First-principles data

Compound  Symmetry  Case  Method  Calculated band gap E_g [eV]  experiment
Sc2HfZn  P4/mmm  -  r2SCAN+rVV10  0.00  -
HfLi3CuZn  R3m, no. 160  -  N12  0.00  -
RbSrMg4  F-43m  on the lattice of BaSrMg4  MS0  0.00  -
Cs2LiLuCl6  Fm-3m  -  HSE06@PBE  6.81  -
Te2Se  R3m  +2.4% biaxial strain in the (0001) plane, other dimensions held  r2SCAN+D3(BJ)  0.40  -
stannite Cu2HgGeS4  I-42m  +1.12% shear strain between [001] and [110]  HSE06 hybrid DFT  1.12  unstrained Cu2HgGeS4 (high-temperature orthorhombic, Pmn21): band gap = 1.6 eV
BaYCuS3  Cmcm  -  HISS  2.55  -
Cu2TiF6  P-31m, no. 162  -  r2SCAN meta-GGA  0.87  -
GaAlTe2  Pnma, no. 62  -  r2SCAN meta-GGA  1.29  -
CdMg2S2Se  R3m, no. 160  -  evGW0@r2SCAN  3.13  -
Ba2SrH3O3Br3  R3, no. 146  +2% uniaxial strain along [11-20], other dimensions held  HSE06 hybrid DFT  5.44  -
BaSrCa2Cu  P4/mmm  -  r2SCAN meta-GGA  0.00  -